When electrons in MoY₂O₆ (space group C2/c) is calculated with HSE06 with spin–orbit coupling (remark: The electrons are so heavy that they may hop rather than move in bands, which the calculation assumes), the S (300 K, doping 1e+18 cm⁻³) is -762 μV K⁻¹, the S (300 K, doping 1e+19 cm⁻³) is -563 μV K⁻¹, the S (300 K, doping 1e+20 cm⁻³) is -365 μV K⁻¹ and the S (300 K, doping 1e+21 cm⁻³) is -165 μV K⁻¹.

When electrons in In₂Se₂S (space group C2/m) is calculated with r2SCAN with spin–orbit coupling, the peak τ-scaled power factor σS²/τ at 300 K is 7.4 ×10¹⁰ W/(m K² s), the peak τ-scaled power factor σS²/τ at 600 K is 20 ×10¹⁰ W/(m K² s) and the peak τ-scaled power factor σS²/τ at 900 K is 36 ×10¹⁰ W/(m K² s).